{"compound": "KLaS2 (potassium lanthanum sulfide)", "space_group": "R-3m", "system": "bismuth substituting for lanthanum, sublattice concentration 1/7", "method": "r2SCAN+rVV10", "energy of substitution [eV]": 5.01}
{"compound": "tetradymite-type Sb2SeTe2", "system": "iron substituting for antimony, sublattice concentration 1/14", "method": "PET-OMat-S (machine-learned potential)", "remark": "doubtful: it includes the strain energy of another functional's geometry", "energy of substitution [eV]": 1.01}
{"compound": "Ge3Si5C6", "space_group": "P1", "system": "S substituting for C (site 6 of 6), 1 in 12", "method": "DFT-PBEsol", "energy of substitution [eV]": 1.66}
{"compound": "ZnAl2O4 spinel", "system": "lead substituting for zinc, sublattice concentration 1/4", "method": "SevenNet-l3i5 (machine-learned potential)", "energy of substitution [eV]": 3.56}
{"compound": "Mg3RhPt2", "space_group": "P-3m1", "system": "Cd substituting for Mg (next to 4 Pt and 4 Rh), 1 in 24", "method": "TM", "remark": "doubtful: it includes the strain energy of another functional's geometry", "energy of substitution [eV]": 0.83}
{"compound": "La2Cu2O5 (lanthanum copper oxide)", "space_group": "Pbam", "system": "molybdenum substituting for lanthanum, sublattice concentration 1/8", "method": "DFT (r2SCAN)", "remark": "doubtful", "energy of substitution [eV]": 4.47}
{"compound": "1T-TaS2", "system": "selenium substituting for tantalum, sublattice concentration 1/9", "method": "vdW-DF3-opt1", "energy of substitution [eV]": 4.15}
{"compound": "ZnGeO3 ilmenite", "system": "rhenium substituting for zinc, sublattice concentration 1/8", "method": "DFT-PBEsol", "energy of substitution [eV]": 4.87}
{"compound": "La5Ir2O12", "space_group": "C2/m", "system": "Mn substituting for Ir, 1 in 4", "method": "r2SCAN+rVV10", "remark": "doubtful: it includes the strain energy of another functional's geometry", "energy of substitution [eV]": -4.15}
{"compound": "A15 Zr3Au", "system": "copper substituting for gold, sublattice concentration 1/8", "method": "PET-MAD-S 1.6 (machine-learned potential)", "energy of substitution [eV]": 1.47}
{"compound": "MgVO3 (magnesium vanadium oxide)", "space_group": "Cmcm", "system": "manganese substituting for vanadium, sublattice concentration 1/8", "method": "DFT (r2SCAN)", "energy of substitution [eV]": 3.43}
{"compound": "CuAl7 intermetallic", "space_group": "P4/mmm", "system": "gold substituting for copper, sublattice concentration 1/4", "method": "r2SCAN+rVV10", "energy of substitution [eV]": -0.28}